Calculations on the surface reaction CH3C(CH3)NC(CH3)N_ads → CH3C(CH3)N_ads + CH3CN_ads at the Co/Si-terminated (100) surface of CoSi with optB88-vdW//rev-vdW-DF2 (remark: the same calculation in rev-vdW-DF2 missed its lab check) yield an activation energy from the adsorbed reactant of 0.56 eV.
Calculations on the reaction AlH(dmap)* → Al(dmap)* + H* on Al-terminated θ-CuAl2(001) (dmap: 1-dimethylamino-2-propoxide) with rev-vdW-DF2 (remark: this method missed its lab check; the saddle has no imaginary mode on a rigid slab; the surface itself rearranges) yield an activation energy from the adsorbed reactant of 0.61 eV.
With r²SCAN+rVV10//rev-vdW-DF2, we obtain for CH3C(C)CH2(a) → CH3C(C)CH(a) + H(a) on the Ru(10-15) facet (remark: the same calculation in rev-vdW-DF2 missed its lab check) an activation energy from the adsorbed reactant of 0.32 eV.
With r²SCAN+rVV10//rev-vdW-DF2, we obtain for CH3OH* dissociation to CH2OH* + H* on F/Ir(111) with 3.9 F atoms/nm² (lateral cell area: 1.03 nm²) (remark: the same calculation in rev-vdW-DF2 missed its lab check on clean surfaces' barriers) an activation energy from the adsorbed reactant of 0.73 eV, an activation energy of the reverse reaction from the separately adsorbed products of 0.85 eV and a change in transition-state energy from the clean surface, with both energies relative to the gas of -0.92 eV.
With r²SCAN+rVV10//rev-vdW-DF2, we obtain for the reaction Al(N(CH3)2)(Me-amd)* → Al(N(CH3)2)* + Me-amd* on Al/Ni-terminated NiAl(110) (Me-amd: N,N'-dimethylacetamidinate) (remark: the same calculation in rev-vdW-DF2 missed its lab check; the saddle has no imaginary mode on a rigid slab; DFT didn't follow the whole path) an activation energy from the adsorbed reactant of 0.99 eV.
Calculations on the reaction CH3N* → CH2N* + H* on Ni(111) with optB88-vdW//rev-vdW-DF2 (remark: the same calculation in rev-vdW-DF2 missed its lab check) yield an activation energy from the adsorbed reactant of 0.96 eV.
Calculations on the reaction cyclo[CH(Si)CHCHCHCH]* → (Cp)* + Si* on Si-terminated TiSi(210) (axes b < c < a) with optB88-vdW//rev-vdW-DF2 (remark: the same calculation in rev-vdW-DF2 missed its lab check; the saddle has no imaginary mode on a rigid slab; the saddle is mainly another motion than the bond's breaking) yield an activation energy from the adsorbed reactant of 0.50 eV.
With r²SCAN+rVV10//rev-vdW-DF2, we obtain for cleavage of hydrogen from surface-bound CH3NH2, with CH2NH2 and H both staying adsorbed, on Al3Ti(110) terminated by aluminum (remark: the same calculation in rev-vdW-DF2 missed its lab check) an activation energy from the adsorbed reactant of 1.74 eV and a TS energy vs. gas-phase reactant of 0.59 eV.